Calculations on a neutral missing Ga atom (v(Ga)) in Sc3Ga (Pm-3m) (32-atom cell, Sc-rich) with SevenNet-0 (machine-learned potential) yield a defect formation enthalpy ΔHf of 1.1 eV.

With r2SCAN, we obtain for Bi substituting for Sn (Bi(Sn)) (6-fold site) in YV6Sn6 (P6/mmm) (1 in 18) a D(E) averaged from about 0.4 eV below to about 0.4 eV above EF of 0.569 states/eV per atom.

Calculations on Ba substituting for Rb (Ba(Rb)) (site 2 of 2) in Rb2Po3 (Cc) (1 in 12) with HSE06 (remark: doubtful: the k-mesh, or the interpolation on it, may be too coarse) yield a theoretical widest DOS gap near the Fermi level EF of 0.577 eV.

Calculations on Mn2Pd3AgAu5 (Cm) with r2SCAN yield a volume per atom of 16 Å³/atom.

With HSE06, we obtain for F substituting for C in Ni3C (R-3c) (1 in 8) (remark: doubtful: the average over energy may be far from the value at the Fermi level itself, and can even change the other way) a D(E) averaged from about 0.4 eV below to about 0.4 eV above EF of 0.332 states/eV per atom.

With r2SCAN, we obtain for the (010) facet of Ba2Bi2O2Te3 (C2/m) (4.3 Å film) a surface energy σ of 0.4 J m⁻².

Calculations on Sc substituting for Y (Sc(Y)) (15-fold site) in Y5As3 (P63/mcm) (1 in 20) with PET-MAD-S 1.6 (machine-learned potential) yield an energy of substitution of 0.3 eV.

With WC, we obtain for Rb2RuI6 (Fm-3m) a maximum local spin moment of 1.286 μB.